First-principles data

compound  system  theory  remark  O 1s core-level binding energy shift relative to the O average in the defect-free film [eV]
In-Ga-Zn oxide (amorphous, 3:1:1 metal atomic ratio)  O atom (of a hydroxyl; neighbours In at 2.17 Å (which has 6 O), In at 2.18 Å (6 O); H at 0.979 Å; 0.98 Å from the defect) at interstitial H (charge -1; as a hydroxyl; nearest metals Ga at 2.6 Å, Ga at 2.7 Å, In at 2.7 Å, In at 2.8 Å and In at 3.2 Å)  LAK ΔSCF on r²SCAN geometries  a learned potential made the glass; metals trap two of the electrons, and in HSE06 such forms are almost never as stable as charge +1; without the cell's charged background, about 0.2 eV higher per unit of positive charge  0.43